First-principles data

zinc-blende ZnS [F$\bar{4}$3m, #216], As at the Zn position by HSE06 -> closest arsenic–sulfur distance, charge state +3 2.21 angstrom, off-center displacement of As (charge state +3) 0.00 angstrom, closest arsenic–sulfur distance, charge state +2 2.32 angstrom, off-center displacement of As (charge state +2) 0.04 angstrom, closest arsenic–sulfur distance, charge state +1 2.37 angstrom, off-center displacement of As (charge state +1) 0.15 angstrom